Simulation summary

| crystal | symmetry | theory | reciprocal screening length [Å⁻¹] |
|---|---|---|---|
| tetragonal AlPO4 | #131 | a fit to the RPA's screening (on r²SCAN's bands) | 1.26 |